First-principles data

A (1 0 0) slab of AlSc4N5 (I4/m, tetragonal) (6.9 Å film) was studied in PBEsol, where its mean distance to the nearest neighbour equals 2.049 Å, its distance between the film's outermost nuclei equals 6.657 Å and its shortest distance between two atoms equals 1.977 Å.

Within PBEsol, a (11-20) slab of Ga5PAs4 (R3m, rhombohedral) (6.0 Å film) is found to have a mean distance to the nearest neighbour of 2.412 Å, a distance between the film's outermost nuclei of 4.507 Å and a shortest distance between two atoms of 2.321 Å.

Within PBE+D3(BJ), a freestanding sheet of SnO (tin monoxide) (Pmn2_1, orthorhombic) (2 layers) is found to have a mean distance to the nearest neighbour of 2.152 Å, a height between the outermost atoms of 8.459 Å and a mean spacing of the layers of 5.769 Å.

A (0 1 0) slab of Ge2STe (Cm, monoclinic) (6.0 Å film) was studied in PBEsol, where its mean distance to the nearest neighbour equals 2.485 Å, its distance between the film's outermost nuclei equals 4.146 Å and its shortest distance between two atoms equals 2.227 Å.

Within LDA, the (010) surface of Si2N2O (Cmc21) (5.5 Å film) is found to have a mean distance to the nearest neighbour of 1.628 Å, a distance between the film's outermost nuclei of 4.191 Å and a shortest distance between two atoms of 1.606 Å.

A (0 1 0) slab of Ru4CoNiAl6 (Cmmm, orthorhombic) (12.4 Å film) was studied in PBEsol, where its mean distance to the nearest neighbour equals 2.509 Å, its distance between the film's outermost nuclei equals 10.26 Å and its shortest distance between two atoms equals 2.481 Å.

A slab model of the (001) surface of Ag (silver) (about 8 Å thick, with Co for the outermost Ag) was studied in PBEsol, where its mean distance to the nearest neighbour equals 2.631 Å, its height between the outermost atoms equals 5.408 Å and its distance from a replaced site to the nearest atom of the rest of the film equals 2.631 Å.

Within PBEsol, the (11-20) surface of Hg2PBr (R3m) (8.6 Å film) is found to have a mean distance to the nearest neighbour of 2.475 Å, a distance between the film's outermost nuclei of 7.290 Å and a shortest distance between two atoms of 2.374 Å.

A (0 0 1) slab of C54 titanium disilicide (Fddd, orthorhombic) (10.6 Å film) was studied in PBEsol, where its mean distance to the nearest neighbour equals 2.511 Å, its distance between the film's outermost nuclei equals 8.517 Å and its shortest distance between two atoms equals 2.488 Å.

A (1 0 0) slab of K3AuGe4 (Pmmn, orthorhombic) (16.4 Å film) was studied in PBEsol, where its mean distance to the nearest neighbour equals 2.799 Å, its distance between the film's outermost nuclei equals 15.80 Å and its shortest distance between two atoms equals 2.539 Å.

Within LDA, a (1 0 0) slab of cristobalite silica (P4_12_12, tetragonal) (4.9 Å film) is found to have a mean distance to the nearest neighbour of 1.623 Å, a distance between the film's outermost nuclei of 2.131 Å and a shortest distance between two atoms of 1.609 Å.

A freestanding sheet of alpha-germanium selenide (2 layers) was studied in rev-vdW-DF2, where its mean distance to the nearest neighbour equals 2.555 Å, its height between the outermost atoms equals 8.126 Å and its mean spacing of the layers equals 5.545 Å.

Within PBE, a (11-20) slab of ScInAlN3 (P3m1, trigonal) (4.7 Å film) is found to have a mean distance to the nearest neighbour of 2.082 Å, a distance between the film's outermost nuclei of 3.587 Å and a shortest distance between two atoms of 1.933 Å.

A (11-20) slab of Ga2AlPSb2 (P3m1, trigonal) (8.4 Å film) was studied in PBEsol, where its mean distance to the nearest neighbour equals 2.497 Å, its distance between the film's outermost nuclei equals 7.222 Å and its shortest distance between two atoms equals 2.324 Å.

Within PBE, the (001) surface of ScAlO3 (C2/m) (5.8 Å film) is found to have a mean distance to the nearest neighbour of 1.816 Å, a distance between the film's outermost nuclei of 4.477 Å and a shortest distance between two atoms of 1.744 Å.

Within PBEsol, a slab model of the (110) surface of Cu (copper) (about 11 Å thick, with Ag for the outermost Cu) is found to have a mean distance to the nearest neighbour of 2.505 Å, a height between the outermost atoms of 10.48 Å and a distance from a replaced site to the nearest atom of the rest of the film of 2.641 Å.